Simulation summary

DFT (PBEsol) predicts that neutral V_Pd in PdPtSc2 in P4/mmm (32-atom cell, from the pure elements) has a defect formation enthalpy ΔHf of 1.86 eV. HSE06 hybrid DFT gives a neutral Mo vacancy (site 4 of 7) in Ti3Mo13 in Amm2 (32-atom cell, Ti-rich) (remark: doubtful: it includes the strain energy of another functional's geometry) a defect formation enthalpy ΔHf of 4.24 eV. rev-vdW-DF2 gives neutral V_Ni in ordered LaNiGe0.5Si0.5 in P4mm (24-atom cell, from the pure elements) (remark: doubtful: it includes the strain energy of another functional's geometry) a defect formation enthalpy ΔHf of 1.41 eV. DFT (PBEsol) predicts that neutral vanadium on the Ga site in GaRu2V in Fm-3m (32-atom cell, from the pure elements) has a defect formation enthalpy ΔHf of 0.51 eV. DFT-LDA gives neutral Cu_i in F6InMoZn in P312 (27-atom cell, from the pure elements) (remark: doubtful: it includes the strain energy of another functional's geometry) a defect formation enthalpy ΔHf of 3.02 eV. r²SCAN+D4 predicts that neutral V_Cd (site 4 of 5) in Cd5S4Se2Zn in Cm (24-atom cell, from the pure elements) (remark: doubtful: it includes the strain energy of another functional's geometry) has a defect formation enthalpy ΔHf of 4.35 eV. DFT (PBEsol) predicts that a neutral H interstitial in Ca2NbN3 in Cmc21 (36-atom cell, from the pure elements) has a defect formation enthalpy ΔHf of 1.19 eV. HSE06 hybrid DFT gives neutral V_Se (3-fold site) in BaCu4Se3 in Cmcm (32-atom cell, from the pure elements) (remark: doubtful: it includes the strain energy of another functional's geometry) a defect formation enthalpy ΔHf of 2.47 eV.